DFT results

compound & system & theory & remark & quadrupole coupling C_Q of ¹¹⁵In [MHz] \\
\hline
amorphous InGaZnO4 & In atom (bonded to 4 O at 2.03 to 2.11 Å), defect-free, quenched sample 4 & HSE06 on r2SCAN geometries & such values missed their lab check, which had only other elements; a learned potential made the glass & 234 \\